According to HSE06, Hf2AlGe2 (space group C2/m, no. 12) has a DOS within ~0.4 eV of EF of 0.327 states/eV per atom and a Γ-point frequency of the computational cell's topmost phonon branch of 374.5 1/cm.
At the r2SCAN level, Nb5VCN5 (space group P3m1) shows a DOS within ~0.4 eV of EF of 0.300 states/eV per atom.